Computed values

HSE06 run on In2Al2AsSb3 (space group P3m1), neutral As-on-Sb antisite (site 1 of 3), 32-atom cell finished: theoretical largest gap near EF = 0.361 eV, theoretical HOMO-LUMO energy gap ΔEHL = 0.361 eV
r2SCAN+D3(BJ)-ATM run on Ti10CuSb5 (space group C2), neutral H interstitial, 32-atom cell, from the pure elements finished: formation energy = -0.4 eV
PBEsol run on Co2Ti5 (space group P-1, no. 2), substitutional tantalum on the titanium site (12-fold site), 1 of 20 replaced finished: electronic DOS in a window of about ±0.4 eV centered on the Fermi energy = 1.106 states/eV per atom
PBEsol run on (0001)-oriented Pt4Rh surface (space group R-3m, no. 166), 11.2 Å thick film finished: specific surface energy = 1.7 J m⁻²
HSE06 run on Pb2CaSrTe4 (space group P2/m, no. 10), substitutional tin on the lead site (site 1 of 2), 1 of 8 replaced finished: unit-cell parameter a = 7.997 Å, b-axis lattice constant = 4.616 Å, cell parameter along the c axis = 8.032 Å, average bond length at the dopant site (6 nearest neighbors) = 3.266 Å, per-atom volume change ΔV/V0 = -0.330 %
HSE06 run on Pt10Na3Si5 (space group R32, no. 155), substitutional silver on the platinum site (site 1 of 3), 1 of 20 replaced finished: electronic DOS in a window of about ±0.4 eV centered on the Fermi energy = 0.228 states/eV per atom
DSH run on NiBa2Te4O10Cl2 (space group P-1, no. 2), neutral chlorine vacancy, supercell size: 38 atoms (remark: doubtful) finished: theoretical largest gap near EF = 3.865 eV
r2SCAN+D3(BJ)-ATM run on VSiO3 (space group C2/c), (001) surface, 5.0 Å film (remark: not the ground state; doubtful: it includes the strain energy of another functional's geometry) finished: specific surface energy = 1.6 J m⁻²
SevenNet-0 (machine-learned potential) run on Sn2CuNi (space group Pmma, no. 51), substitutional lithium on the nickel site, 1 of 8 replaced finished: energy of substitution = 0.0 eV
PBEsol run on TiHfSiGeO8 (space group Imm2, no. 44) finished: electron band mass = 0.85 mₑ
r2SCAN run on Co4Mn8Si3Ge (space group P-43m, no. 215) (remark: doubtful: the cells may be in different spin or electronic states, so their differences needn't come from the stated change) finished: mixing energy relative to Mn2CoGe and Mn2CoSi in the F-43m structure = -12.37 meV/atom
PBEsol run on Ba4SbSe2Br (space group I4/mmm), neutral Sb interstitial, 32-atom cell finished: maximum atomic displacement in the host lattice = 2.393 Å
HSE06 run on SnGe2Si2 (space group Imm2, no. 44), neutral interstitial germanium, supercell size: 30 atoms finished: theoretical HOMO-LUMO energy gap ΔEHL = 0.000 eV
PBEsol run on Al2ScLa (space group Fm-3m, no. 225), neutral scandium antisite on the aluminum site, supercell size: 32 atoms finished: electronic DOS in a window of about ±0.4 eV centered on the Fermi energy = 0.625 states/eV per atom
r2SCAN run on Ti5RbSe8 (space group C2/m, no. 12) finished: unit-cell parameter a = 19.01 Å, b-axis lattice constant = 3.634 Å, cell parameter along the c axis = 9.182 Å
MS0 run on Rh2Mg (space group Fd-3m, no. 227), substitutional indium on the magnesium site, 1 of 8 replaced (remark: doubtful: it includes the strain energy of another functional's geometry) finished: energy of substitution = 0.5 eV